## tetragonal silver magnesium gallium selenide AgMg2GaSe4 (No. 121)
DFT (r2SCAN) results
average volume per atom: 25.6 Å3/atom

## LaRhGa3 (Fmm2)
DFT (PBEsol) results
average volume per atom: 19.3 Å3/atom